Crystal	Symmetry	System	Functional	Remark	Surface formation energy [J/m2]
NbWMo	C2/m	(001)-oriented surface, 9.0 Å film	r²SCAN+SOC	doubtful: it includes the strain energy of another functional's geometry	3.22
CaZnAl	Imm2	(100)-oriented surface, 4.5 Å film	HSE06	doubtful: it includes the strain energy of another functional's geometry	0.98
RhNi	I4_1/amd	(100)-oriented surface, 9.0 Å film	r2SCAN	doubtful: it includes the strain energy of another functional's geometry	2.60
Hf4AuGeN2	P-6m2	(11-20) surface, 4.8 Å film	HSE06	doubtful: it includes the strain energy of another functional's geometry	1.83
Ag4CuAl3	P2/m	(110)-oriented surface, 9.8 Å film	EAM (force field)	-	1.07
vanadium nitride (VN)	I4_1md	(110)-oriented surface, 7.5 Å film	SevenNet-0 (machine-learned potential)	-	2.17
orthorhombic LuFeO3	-	(100)-oriented surface, 5.5 Å film	r2SCAN	-	1.34
Au3Ag7	C2/m	(110)-oriented surface, 7.8 Å film	MACE-MPA-0 (machine-learned potential)	-	0.85
TiVO4	Imm2	(010)-oriented surface, 3.8 Å film	SOGGA	doubtful: it includes the strain energy of another functional's geometry	0.53
Ga2PBi	I-42d	(110) surface, 10.4 Å film	PET-MAD-S 1.6 (machine-learned potential)	-	0.52
NaBi3O4Br2	Amm2	(110) surface, 5.9 Å film	HSE06	-	0.50
V2IrC	P6_3/mmc	(11-20)-oriented surface, 5.6 Å film	PBEsol	-	3.51